Calculated properties

formula & space group & system & functional & copper atoms accommodated per host formula unit \\
\hline
HfGd$_2$O$_5$ & No. 63 & element: Cu & the filling of voids (a learned potential's choice of filling) & 1 \\